* CoNiV2Sb4 (P-3m1): PET-OMAD-S (machine-learned potential) mean atomic volume 18 Å3/atom
* Hg2Cd3Se3Te2 (R3m): mBEEF (remark: doubtful: it includes the strain energy of another functional's geometry) ΔHf -0.5 eV atom⁻¹
* TiNi4Cu (F-43m), at 10 GPa: DFT-r2SCAN N(E) within ~0.2 eV of EF 0.566 states/eV per atom
* Hf2Sn3S4Se6 (P3m1), -0.75% biaxial strain in the (0001) plane: rev-vdW-DF2 (remark: doubtful: the gap is so narrow that the bands may be inverted) orientationally averaged effective hole mass (harmonic average) 0.272 m_0
* tetragonal EuCo4P3 (P4/mmm), (001) in-plane biaxial strain of +1%: DFT-HSE06 mean atomic volume 14 Å3/atom
* orthorhombic Ti2NbVO8 (Pmmm): DFT-PBEsol mean atomic volume 11 Å3/atom
* tetragonal Y4Ag3Cd (P4/mmm): PET-MAD-S 1.6 (machine-learned potential) (remark: without LO-TO splitting) highest Γ-point phonon frequency 159 cm^-1
* Mg2Pt9Ir (P4/mmm): optB86b-vdW ΔHf -0.4 eV atom⁻¹
* orthorhombic VRuNiSi3 (Pmm2): r2SCAN+rVV10 N(E) within ~0.2 eV of EF 0.427 states/eV per atom
* hexagonal NbNi2 (P6_3/mmc): DFT-r2SCAN D_calc 9.184 g cm⁻³, mean nearest-neighbour distance 2.484 angstrom, a 4.761 angstrom, lattice constant c 7.748 angstrom, mean Ni-site bond distance (CN = 6) 2.382 angstrom
* monoclinic CH4N2Te (P2_1/c): rVV10 mean atomic volume 14 Å3/atom
* monoclinic PtGe4S2Te3 (Cm): SevenNet-l3i5 (machine-learned potential) mean atomic volume 25 Å3/atom